{"formula": "boron at the Σ13 (31-40)[0001] symmetric tilt boundary of hexagonal close-packed Ru", "case": "one impurity atom per 0.83 nm²", "xc": "DFT (r2SCAN)", "remark": "not checked against measurements; the host has moments that may be an artifact", "free-surface segregation energy, ΔE_seg^FS, relative to interstitial solute in bulk Ru, for the lowest-energy site on either fracture surface (negative = segregation favored) [eV]": -1.78}